First-principles data

When the etch step (*Si)SiH2Cl + HCl(g) → *SiH + SiH2Cl2(g) (HCl breaking the last Si-Si back bond) on Si(111), with one H on each top Si atom (1.15 nm² cell) is calculated with transition-state theory on rev-vdW-DF2//r2SCAN+rVV10 (remark: r2SCAN+rVV10 missed its lab check on barriers), the log10 of the reaction rate per free site in s⁻¹ from the gas phase at 1 Torr and 25 °C is -17.4, the log10 of the reaction rate per free site in s⁻¹ from the gas phase at 1 Torr and 250 °C is -8.9, the log10 of the reaction rate per free site in s⁻¹ from the gas phase at 1 Torr and 600 °C is -4.3, the log10 of the rate constant in s⁻¹ for reaction from the adsorbed state at 25 °C is -11.5 and the log10 of the rate constant in s⁻¹ for reaction from the adsorbed state at 250 °C is -1.7.